Simulation summary

We ran r2SCAN+rVV10 on P-3m1 TiTe2(0001) on P3121 Te(10-10) (remark: this method failed a lab check: work of separation) and found that its ideal work of separation (W_sep) is 0.255 J m-2.
When P-43n Ag3PO4(110) on F-43m TiNiSn(110) is calculated with r2SCAN+rVV10, the ideal work of separation (W_sep) is 2.50 J m-2, the minimum interfacial distance is 1.91 Å and the interfacial dipole is 0.266 eV.
We ran r2SCAN+rVV10 on Fm-3m Al(111) on Pm-3m Ni3Si(111) and found that its ideal work of separation (W_sep) is 3.49 J m-2, its minimum interfacial distance is 2.36 Å and its ΔΦ (film relative to the substrate) is -1.05 eV.
We ran r2SCAN+rVV10 on Fm-3m PrN(100) on Pnnm FeAs2(101) and found that its ideal work of separation (W_sep) is 1.37 J m-2, its minimum interfacial distance is 1.82 Å and its interfacial dipole is -1.90 eV.
When a B2 SmRh (110)/cubic GeTe (110) junction is calculated with r2SCAN+rVV10 (remark: this method failed a lab check: work of separation), the ideal work of separation (W_sep) is 1.97 J m-2.
When P-3m1 SrZn2P2(0001) on Pnma BiCuS2(100) is calculated with r2SCAN+rVV10, the ideal work of separation (W_sep) is 0.828 J m-2, the minimum interfacial distance is 2.31 Å and the interfacial dipole is 0.177 eV.
We ran r2SCAN+rVV10 on a full-Heusler Co2FeSi (110)/bixbyite-type Pr2O3 (110) junction (remark: this method failed a lab check: work of separation) and found that its ideal work of separation (W_sep) is 1.45 J m-2.
When a tetragonal KAgO (110)/orthorhombic AlInN2 (110) [wurtzite (10-10)] junction is calculated with r2SCAN+rVV10, the ideal work of separation (W_sep) is 0.991 J m-2, the minimum interfacial distance is 2.30 Å and the interfacial dipole is -3.23 eV.
When F-43m ZnSe(100) on P213 ZrOS(100), fit 2 is calculated with r2SCAN+rVV10, the ideal work of separation (W_sep) is 2.06 J m-2, the minimum interfacial distance is 2.35 Å and the interfacial dipole is 0.850 eV.
We ran r2SCAN+rVV10 on TiO2-terminated BaTiO3 (001) (cubic perovskite type) covered by Sn (100) (remark: this method failed a lab check: a work of adhesion's change between two substrates) and found that its separation work is 0.700 J m-2, its work of adhesion (capped at twice the metal surface energy) is 0.703 J m-2 and its contact angle θ is 79.4 deg.
We ran r2SCAN+rVV10 on an orthorhombic LaInO3 (001)/cubic BAs (110) junction and found that its ideal work of separation (W_sep) is 2.45 J m-2, its minimum interfacial distance is 1.44 Å and its interfacial dipole is -2.71 eV.
We ran r2SCAN+rVV10 on a zinc-blende BN (110)/hexagonal MoTe2 (0001) junction, lattice match 2 and found that its ideal work of separation (W_sep) is 0.322 J m-2, its minimum interfacial distance is 3.44 Å and its interfacial dipole is -0.0615 eV.